Within DFT (r2SCAN), an O atom (bonded to 2 In and 1 Ga; to 3 In and 1 Ga without the defect; 2.69 Å from the defect) at interstitial H (charge -1; as H on metal; nearest metals In at 1.8 Å, In at 1.9 Å, Ga at 3.1 Å, In at 3.2 Å and In at 3.4 Å) in a-InGaO (In:Ga = 3:1) (remark: such values missed their lab check; a learned potential made the glass; usually not the lowest form at this charge; includes a lasting rearrangement of the glass) is found to have a quadrupole coupling C_Q of ¹⁷O of -4.13 MHz and a field-gradient asymmetry η of 0.82.
Within scalar-relativistic CCSD(T), a neutral B atom interacting with a neutral S atom in vacuum (lowest electronic state found, relative to the separated-atom limit) (remark: not checked against measurements) is found to have an interaction energy (0.7 Å apart) of 91.75 eV, an interaction energy (0.8 Å apart) of 58.95 eV, an interaction energy (0.9 Å apart) of 35.71 eV, an interaction energy (1 Å apart) of 19.44 eV, an interaction energy (1.1 Å apart) of 8.692 eV and an interaction energy (1.2 Å apart) of 1.955 eV.